Computed values

Formula, Space group, Case, Theory, Remark, Result, experimental value
LaAgO2, R-3m, "(11-20) surface, 3.8 Å film", HSE06@PBE, -, electron affinity (EA) 1.6 eV, -
NiFe, R-3m, "(11-20) surface, 8.7-Å-thick slab", DFT (PBEsol), -, total magnetic moment per atom 1.7 Bohr magnetons per atom, -
bromellite (BeO), -, "neutral Be vacancy (VBe), +2.4% biaxial strain in the (0001) plane, 36-atom supercell", DFT (r2SCAN), -, total spin magnetic moment of the cell 2 μ_B; maximum site-projected spin moment 0.369 μ_B, -
willemite-II Si3N4, -, -, HSEsol, -, calculated band gap E_g 5.4 eV, Si3N4 (amorphous): band gap 5.0 eV (stoichiometric)
ZrSn2S6, -, "P-on-S substitution (PS) (next to 1 Sn and 2 Zr) in a sheet, doped with 8.33% phosphorus", HSE03, -, calculated maximum gap around the Fermi energy 1.028 eV; calculated energy gap between occupied and unoccupied states 1.028 eV; total spin magnetic moment of the cell 1 μ_B; maximum site-projected spin moment 0.305 μ_B, -
Hf6CN5, C2/m, -, WC, doubtful: it includes the strain energy of another functional's geometry, formation enthalpy -2.0 eV/atom, -
MgScAg2, P4/mmm, -, PET-MAD-S 1.6 (machine-learned potential), -, cell volume per atom 19 Å³ per atom, -
HfS2, I-42d, "(110) surface, 7.8-Å-thick slab", DFT (PBE), "doubtful: the cells may differ in a second way, such as a distortion that only some of them made, so their differences needn't come from the stated change", surface energy -0.1 J/m2, -
WSeTe, P6_3mc, -, HSE06@PBE, -, calculated maximum gap around the Fermi energy 1.200 eV; calculated energy gap between occupied and unoccupied states 1.200 eV, -
BiSbSTe2, R3m, -, DFT (LDA), -, average electron effective mass 0.20 m₀, -
LiMg3, Fm-3m, -, DFT (PBEsol), -, mean density of states in a window of roughly ±0.4 eV centred on E_F 0.328 states/eV per atom; VRH shear modulus G 18.35 GPa; VRH-averaged elastic modulus E 46.26 GPa; ΔH_mix from the Im-3m end members Li and Mg -53.80 meV per atom; polycrystalline Poisson's ratio ν (Hill average) 0.261, -
Li4AgCuSb2, R3m, "(11-20) surface, 9.2 Å film", r2SCAN+D4, -, ionisation energy 3.5 eV, -
CdMnO2, Cm, -, TPSS, -, mean density of states in a window of roughly ±0.4 eV centred on E_F 0.160 states/eV per atom; spin polarisation in the vicinity of the Fermi level 68.51 %; maximum site-projected spin moment 3.905 μ_B, -
CsKPtCl3Br3, R3m, "(11-20) surface, 11.2 Å film", r2SCAN+D3(BJ)-ATM, doubtful: it includes the strain energy of another functional's geometry, surface energy 0.2 J/m2, -
PbSe, -, isolated sheet, DFT (PBE), -, electron affinity (EA) 3.2 eV, -
SnSiGe2, Cm, -, DFT (PBEsol), -, "maximum zone-centre vibrational frequency of the computational cell 390.0 cm-1; E_mix (ref. SiGe and SnGe, both P63mc) 13.20 meV per atom", -
Mg2AgCuAs2, P-4m2, "(001) surface, 6.6-Å-thick slab", DFT (PBE), doubtful, mean density of states in a window of roughly ±0.2 eV centred on E_F 0.079 states/eV per atom, -
hexagonal WSi2, -, "(0001) surface, 6.6-Å-thick slab", DFT (PBE), -, calculated band gap E_g 0.0 eV, "WSi2 (hexagonal, P6222): band gap 0.4 eV (film, resistivity vs temperature)"
NbNiSi, F-43m, "Zr-on-Nb substitution (ZrNb), sublattice concentration 1/8", PET-MAD-S 1.6 (machine-learned potential), -, ΔE_sub -1.5 eV, -
GaAl6As5Sb2, Cm, "neutral Al vacancy (VAl) (site 6 of 6), 42-site supercell", DFT (PBEsol), doubtful, total spin magnetic moment of the cell 0.408 μ_B; maximum site-projected spin moment 0.055 μ_B, -
cubic perovskite PbSnO3, -, "neutral Pb vacancy (VPb), 40-atom cell, chemical potentials of the pure elements", LAK, -, formation energy E_f 5.2 eV, -
Be3CdO4, Pm, "Ag-on-Cd substitution (AgCd), sublattice concentration 1/4", DFT (LDA), doubtful: it includes the strain energy of another functional's geometry, ΔE_sub 2.3 eV, -
InGaO3, Cm, "Hg-on-In substitution (HgIn) (6-fold site), sublattice concentration 1/6", DFT (r2SCAN), -, total spin magnetic moment of the cell 1 μ_B; maximum site-projected spin moment 0.225 μ_B, -
TlGaTe2, I4/mcm, -, DFT (PBEsol), -, formation enthalpy -0.3 eV/atom, -